formula  system  functional  remark  result
NH2/NH-terminated β-Si3N4(0001) (6.0 NH2/nm², 6.0 NH/nm²)  etch step (*N)2(*NH)Si(OCH3) + H2O(g) → (*N)2Si(OCH3)(OH)···*NH2 (H2O adding across the Si-N back bond (to *NH)), A_cell = 1.50 nm²  HSE06-D3(BJ)//r²SCAN+rVV10 with a ωB97M-V cluster correction  r2SCAN+rVV10 missed its lab check on barriers  activation barrier relative to the adsorbed reactants 2.05 eV; transition-state energy minus the sum of the isolated reactant energies 1.59 eV; activation energy of the reverse reaction 0.70 eV
sp²-bonded amorphous phase of BN  reaction B-N + NH3 → B-NH2 + H-N of one molecule with one B-N bond, scission of a representative 1.47 Å bond, with 3 N around the attacked boron and 3 B around the leaving nitrogen, whose other bonds lie 110° and 122° from it  PBE0-D3(BJ) on r²SCAN+rVV10 geometries  barely checked against measurements; the glass is a bond-switching model; other bonds change too; probably about 0.2 eV too low, to judge by coupled cluster on molecules; includes the molecule's move from another atom, where it may react more easily; the attacked bond doesn't fully break  transition-state energy above the molecule's lowest state beside the bond 2.27 eV